{"compound": "Ni5GaP", "space_group": "P4/mmm", "method": "anisotropic Eliashberg theory in PBEsol", "superconducting temperature by anisotropic Eliashberg theory [K]": 0.0}
{"compound": "AsGeNa", "space_group": "R3m, no. 160", "method": "r2SCAN+rVV10, averaged at 300 K", "mean hole mass [mₑ]": 0.39}